{"compound": "GaBPAs", "space_group": "R3m", "system": "B_As (q = 0) defect, -1.2% biaxial epitaxial strain on (0001) (ordered-phase indexing), 28-atom simulation cell", "method": "DFT (PBEsol)", "mean radial displacement of the defect's first coordination shell (positive outward) [Å]": -0.306, "maximum host-atom displacement [Å]": 0.409}
{"compound": "CeS2", "space_group": "P4/nmm", "method": "DFT (PBEsol)", "unit-cell edge length a [Å]": 4.005, "c-axis length [Å]": 7.532, "experimental value": "a = 4.09 Å (tetragonal (pseudocubic))"}
{"compound": "MgScHf(100) slab", "space_group": "P4/nmm", "system": "11.1-Å-thick slab", "method": "BEEF-vdW", "DOS within ~0.2 eV of EF [states/eV per atom]": 1.147}
{"compound": "FeCo2Pd2Pt", "space_group": "Cm", "method": "DFT (PBEsol)", "V/N [Å³ per atom]": 13}
{"compound": "Heusler HfNi2Al", "space_group": "Fm-3m", "method": "WC", "DOS within ~0.2 eV of EF [states/eV per atom]": 0.709, "Fermi velocity averaged over the Fermi surface [10⁵ m/s]": 3.827}
{"compound": "γ-K2CO3", "system": "V_C (q = 0) defect, 24-atom host supercell", "method": "vdW-DF-cx", "calculated largest gap near EF [eV]": 2.620, "calculated occupied-unoccupied gap [eV]": 2.620}
{"compound": "Mo5CrC6", "space_group": "Imm2", "system": "P_C defect (next to 1 Cr and 5 Mo), 1-in-12 replacement", "method": "DFT (r2SCAN)", "substitution energy E_sub [eV]": 0.7}
{"compound": "Mg2MoInO6", "space_group": "R3", "system": "Li_Mg defect (site 1 of 2), 1-in-8 replacement", "method": "DFT (PBEsol)", "net μ_spin per cell [μB]": 2.929, "largest atomic spin magnetic moment [μB]": 0.469}
{"compound": "Sc2NiGa", "space_group": "P4/mmm", "system": "Ni_Ga (q = 0) defect, 32-atom host supercell", "method": "DFT (r2SCAN)", "mean radial displacement of the defect's first coordination shell (positive outward) [Å]": -0.031, "maximum host-atom displacement [Å]": 0.066}
{"compound": "Mg3S2Se(100) slab", "space_group": "Immm", "system": "9.3-Å-thick slab", "method": "hybrid DFT (HSE06)", "electron affinity (EA) [eV]": 3.3}
{"compound": "VMnFeGa(110) slab", "space_group": "F-43m", "system": "6.0-Å-thick slab", "method": "DFT (r2SCAN)", "remark": "doubtful", "surface energy γ [J m-2]": 1.7}
{"compound": "MgCd2Se3", "space_group": "Cm", "system": "P_Se defect (site 2 of 6), 1-in-12 replacement", "method": "DFT (PBEsol)", "remark": "doubtful: it relaxed to a cell whose proportions differ from the given one's by over 8%", "net μ_spin per cell [μB]": 0.551, "largest atomic spin magnetic moment [μB]": 0.158}
{"compound": "BaYB12", "space_group": "P4/mmm", "method": "WC", "DOS within ~0.4 eV of EF [states/eV per atom]": 0.070}
{"compound": "CrInSe3", "space_group": "Cmc21", "method": "PBEsol+DMFT", "highest long-lived on-site d-electron moment in the paramagnetic (PM) phase [μB]": 3.285, "max. instantaneous d moment [μB]": 3.480}
{"compound": "Ti8Mn2Co3Rh3", "space_group": "I4/mmm", "method": "PET-OMat-S (machine-learned potential)", "G_VRH [GPa]": 57.87, "VRH-averaged elastic modulus E [GPa]": 155.8, "highest Γ-point phonon frequency of the simulation cell [1/cm]": 342.9, "E_mix (ref. Ti4MnRh3 and Ti4MnCo3, both P4/mmm) [meV/atom]": 11.33, "Voigt-Reuss-Hill Poisson ratio ν_VRH": 0.346, "isotropic aggregate VP [km s⁻¹]": 5.808}
{"compound": "Zr2C", "space_group": "C2/m", "system": "S substituting for C, 1 in 12", "method": "hybrid DFT (HSE06)", "remark": "doubtful: it includes the strain energy of another functional's geometry", "substitution energy E_sub [eV]": -0.8}
{"compound": "TiSn3S4Te4", "space_group": "C2", "system": "Bi_Sn defect (next to 2 S and 4 Te), 1-in-6 replacement", "method": "rev-vdW-DF2", "DOS within ~0.4 eV of EF [states/eV per atom]": 0.398}
{"compound": "Mg3Y3PtPd2(10-10) slab", "space_group": "P-62m", "system": "6.3-Å-thick slab", "method": "DFT (r2SCAN)", "average nearest-neighbor distance ⟨dNN⟩ [Å]": 2.783, "film thickness measured between the outermost atomic centers [Å]": 4.840, "smallest interatomic separation [Å]": 2.688}
{"compound": "CoPt2Al", "space_group": "P4/mmm", "system": "Cd_Al defect, 1-in-8 replacement", "method": "SevenNet-l3i5 (machine-learned potential)", "substitution energy E_sub [eV]": 2.0}
{"compound": "WTi2Si2C5", "space_group": "R3m", "system": "Ge_C defect (site 3 of 5), 1-in-20 replacement", "method": "rMS-RPBEl", "DOS within ~0.4 eV of EF [states/eV per atom]": 0.310}
{"compound": "Hf2Zr2S7Se", "space_group": "P3m1", "system": "P_S defect (site 1 of 7), 1-in-28 replacement", "method": "rVV10", "calculated occupied-unoccupied gap [eV]": 0.000}
{"compound": "SrTa4O11", "space_group": "P6322", "system": "Au substituting for Ta (site 1 of 2), 1 in 8", "method": "DSH", "calculated largest gap near EF [eV]": 4.157, "calculated occupied-unoccupied gap [eV]": 4.157}
{"compound": "GeTe2(001) slab", "space_group": "C2/c", "system": "20.1-Å-thick slab", "method": "DFT (PBEsol)", "surface energy γ [J m-2]": 0.4}
{"compound": "BaAg2SiSe2Te2", "space_group": "Fmm2", "method": "hybrid DFT (HSE06)", "calculated direct band gap [eV]": 1.443}